DFT results

r2SCAN gives Co₇CuAg₂ (space group Amm2) an electronic density of states near the Fermi level (within about 0.4 eV) of 0.733 states/eV per atom, a near-EF spin polarization of -66.46 %, a max. atomic spin moment ms of 1.971 Bohr magnetons and a formation energy referenced to the Amm2 phases of Co₇Ag₃ and Co₇Cu₃ of -18.59 meV per atom.
PBEsol+D3(BJ) predicts that the (001) surface of KBH4 (space group P42/nmc) (9.8 Å film) has a computed electronic band gap of 5.87 eV.
MS0 predicts that a (0 1 0)-oriented Mg₂GeSiO₆ surface (space group P2₁/c) (10.1 Å film) has an ionization energy of 6.46 eV.
PBEsol gives Sc₆Sb₅Se (space group C2/m) a B0 of 74 GPa.
HSE06 gives a (0 0 1)-oriented BiInO₃ surface (space group Pnma) (5.6 Å film) a surface energy σ of 0.41 J m-2.
LDA predicts that a (100) surface slab of Au₂InSn (about 8 Å thick ({11-20} on the underlying hexagonal axes)) (remark: doubtful) has an electronic density of states near the Fermi level (within about 0.2 eV) of 0.456 states/eV per atom.
PBEsol gives Ce2CuPtIn (space group Pmc21) a formation energy of -0.59 eV/atom.
r2SCAN gives a (1 0 0)-oriented CaCoSi surface (space group P4/nmm) (17.4 Å film) a computed electronic band gap of 0.00 eV.
r2SCAN predicts that an Ag substitutional on Cu in Nb₄CuSi (space group P4/mcc) (1 in 8) has a substitutional energy of 1.33 eV.
r2SCAN predicts that a (1 0 0)-oriented Ag₂CuSnTe₄ surface (space group I4̄2m) (15.3 Å film) has a vacuum work function of 4.94 eV.
HSE06 gives a neutral Y vacancy (site 1 of 2) in Y₃Ag₂Si₄ (space group C2/m) (27-atom cell, from the pure elements) (remark: doubtful: it includes the strain energy of another functional's geometry) a defect formation enthalpy ΔHf of 3.94 eV.
HSE06 gives neutral Ga on the Te site (site 6 of 6) in a sheet of InGa₂Te₃ (36-atom cell) (remark: doubtful) a computed maximum bandgap in the neighbourhood of the Fermi energy of 0.517 eV, a computed E_LUMO − E_HOMO of 0.517 eV and a total spin moment ms of the cell of 1 Bohr magnetons.